crystal	case	functional	result
gaseous TiCp2Cl2	-	PBE0-D3(BJ)	smallest Ti-C interatomic distance, central atom to ligand 2.354 angstrom; r_max(Ti–C), central atom to ligand 2.403 angstrom; interatomic distance between the central titanium atom and the chlorine atom of the ligand 2.319 angstrom; intrinsic atomic orbital (IAO) charge of the central Ti atom 1.20 e; q(Ti) of the central atom from Bader analysis 1.88 e
gaseous Ti(MeCp)F3⁺	doublet, cation of: trifluoro(methylcyclopentadienyl)titanium	ωB97X-D3(BJ)	minimum center–ligand bond length r(Ti–C) 2.441 angstrom; maximum Ti–C distance (central atom to ligand) 2.490 angstrom; minimum center–ligand bond length r(Ti–F) 1.729 angstrom; maximum Ti–F distance (central atom to ligand) 1.734 angstrom; smallest F–Ti–F bond angle 105 °; maximum F–Ti–F valence angle 110 °
gaseous TiCpCl2⁻	triplet, anion of: dichloro(cyclopentadienyl)titanium	ωB97X-D3(BJ)	minimum center–ligand bond length r(Ti–C) 2.346 angstrom; maximum Ti–C distance (central atom to ligand) 2.402 angstrom; distance between the central Ti atom and a coordinating Cl atom 2.385 angstrom; Cl–Ti–Cl valence angle 110 °; minimum chlorine–titanium–cyclopentadienyl angle 124 °; max ∠(Cl–Ti–Cp) 126 °
gaseous TiCpEt3	-	PBE0-D3(BJ)	smallest Ti-C interatomic distance, central atom to ligand 2.081 angstrom; r_max(Ti–C), central atom to ligand 2.372 angstrom; intrinsic atomic orbital (IAO) charge of the central Ti atom 1.35 e; q(Ti) of the central atom from Bader analysis 1.88 e
gaseous TiCpH3⁻	doublet, anion of: (cyclopentadienyl)trihydridotitanium	ωB97X-D3(BJ)	minimum center–ligand bond length r(Ti–C) 2.358 angstrom; maximum Ti–C distance (central atom to ligand) 2.469 angstrom; minimum center–ligand bond length r(Ti–H) 1.792 angstrom; maximum Ti–H distance (central atom to ligand) 1.818 angstrom; Cp-Ti-H angle (min.) 109 °; maximum Cp–Ti–H angle 131 °
gaseous Ti(C5Me5)Br3	-	PBE0-D3(BJ)	smallest Ti-C interatomic distance, central atom to ligand 2.338 angstrom; r_max(Ti–C), central atom to ligand 2.355 angstrom; interatomic distance between the central titanium atom and the bromine atom of the ligand 2.378 angstrom; intrinsic atomic orbital (IAO) charge of the central Ti atom 1.10 e; q(Ti) of the central atom from Bader analysis 1.86 e
gaseous TiCpH2⁻	triplet, anion of: (cyclopentadienyl)dihydridotitanium	ωB97X-D3(BJ)	minimum center–ligand bond length r(Ti–C) 2.378 angstrom; maximum Ti–C distance (central atom to ligand) 2.441 angstrom; distance between the central Ti atom and a coordinating H atom 1.880 angstrom; Cp-Ti-H angle (min.) 124 °; maximum Cp–Ti–H angle 126 °; H–Ti–H valence angle 110 °
gaseous TiEtCl2⁻	triplet, rearranged, anion of: dichloro(ethyl)titanium	ωB97X-D3(BJ)	shortest d(Ti–C) 2.174 angstrom; shortest d(Ti–Cl) 2.353 angstrom
gaseous TiCp(OH)2	name: (cyclopentadienyl)dihydroxotitanium	ωB97X-D3(BJ)	minimum center–ligand bond length r(Ti–C) 2.347 angstrom; maximum Ti–C distance (central atom to ligand) 2.374 angstrom; distance between the central Ti atom and a coordinating O atom 1.824 angstrom; Cp-Ti-O angle (min.) 122 °; maximum Cp–Ti–O angle 124 °; O–Ti–O valence angle 114 °
gaseous Ti(vinyl)Cl3⁺	doublet, rearranged, cation of: trichloro(vinyl)titanium	ωB97X-D3(BJ)	shortest d(Ti–C) 2.438 angstrom; shortest d(Ti–Cl) 2.146 angstrom
gaseous TiCpBr	name: bromo(cyclopentadienyl)titanium	ωB97X-D3(BJ)	minimum center–ligand bond length r(Ti–C) 2.316 angstrom; maximum Ti–C distance (central atom to ligand) 2.376 angstrom; Ti-Br internuclear distance 2.424 angstrom; Br–Ti–Cp bond angle 179 °
gaseous Ti(MeCp)Cl3⁺	doublet, cation of: trichloro(methylcyclopentadienyl)titanium	ωB97X-D3(BJ)	minimum center–ligand bond length r(Ti–C) 2.419 angstrom; maximum Ti–C distance (central atom to ligand) 2.465 angstrom; minimum center–ligand bond length r(Ti–Cl) 2.147 angstrom; maximum Ti–Cl distance (central atom to ligand) 2.154 angstrom; smallest Cl–Ti–Cl bond angle 104 °; maximum Cl–Ti–Cl valence angle 108 °
gaseous TiCp2(OiPr)2	-	PBE0-D3(BJ)	smallest Ti-C interatomic distance, central atom to ligand 2.417 angstrom; r_max(Ti–C), central atom to ligand 2.460 angstrom; interatomic distance between the central titanium atom and the oxygen atom of the ligand 1.844 angstrom; intrinsic atomic orbital (IAO) charge of the central Ti atom 1.37 e; q(Ti) of the central atom from Bader analysis 2.06 e
gaseous TiCp2⁺	doublet, cation of: bis(cyclopentadienyl)titanium	ωB97X-D3(BJ)	minimum center–ligand bond length r(Ti–C) 2.261 angstrom; maximum Ti–C distance (central atom to ligand) 2.332 angstrom; Cp–Ti–Cp bond angle 147 °
gaseous TiCp2(NMe2)2	-	PBE0-D3(BJ)	smallest Ti-C interatomic distance, central atom to ligand 2.416 angstrom; r_max(Ti–C), central atom to ligand 2.487 angstrom; interatomic distance between the central titanium atom and the nitrogen atom of the ligand 1.966 angstrom; intrinsic atomic orbital (IAO) charge of the central Ti atom 1.27 e; q(Ti) of the central atom from Bader analysis 1.96 e
gaseous TiCpCl3⁺	doublet, cation of: trichloro(cyclopentadienyl)titanium	ωB97X-D3(BJ)	minimum center–ligand bond length r(Ti–C) 2.420 angstrom; maximum Ti–C distance (central atom to ligand) 2.475 angstrom; minimum center–ligand bond length r(Ti–Cl) 2.147 angstrom; maximum Ti–Cl distance (central atom to ligand) 2.156 angstrom; smallest Cl–Ti–Cl bond angle 105 °; maximum Cl–Ti–Cl valence angle 108 °